Calculated properties

Calculations on MgS2 [R-3m] ([0001]–[1-100] shear strain: +4.5%) with GW (G₀W₀@PBE) yield a calculated band gap of 2.40 eV.

Calculations on cubic Cs3AlF6 ([110] axis strained uniaxially by +0.5%) with PBE0@PBE yield a calculated band gap of 9.58 eV.

With LDA+SOC, we obtain for Pd2Ge [P6_3/mmc] (pressure: 15 GPa) a calculated band gap of 0.00 eV.

With HSE06@PBE, we obtain for Sr2ZnWO6 [Fm-3m] (pressure: 8 GPa) a calculated band gap of 4.83 eV.

With PBE, we obtain for Al2B2N3As [Pmm2] (on the lattice of Al2B2N3P) a calculated band gap of 1.15 eV.

With PBEsol, we obtain for HfO2 [P42/nmc] (+2% biaxial strain in the (110) plane) a calculated band gap of 4.52 eV. Measurements on unstrained HfO2 (phase not stated) find a band gap of 5.8 eV.

With PBE, we obtain for a sheet of Sn4Te3Se (on the lattice of Ge4Te3Se) a calculated band gap of 0.00 eV.

With MS2, we obtain for Co3AlSnS2 [R-3m] a calculated band gap of 0.20 eV.

With PBEsol, we obtain for HfZrTi2NbN5 [Imm2] a calculated band gap of 0.00 eV.

With PBEsol, we obtain for ZnAl2O4 [Fd-3m] (same cell size and shape as CdAl2O4) a calculated band gap of 3.18 eV.

With HSE06@PBE, we obtain for Ge3N4 [I-43d] a calculated band gap of 2.98 eV.

With HSE06@PBE, we obtain for LuAl3O6 [R3] a calculated band gap of 6.74 eV.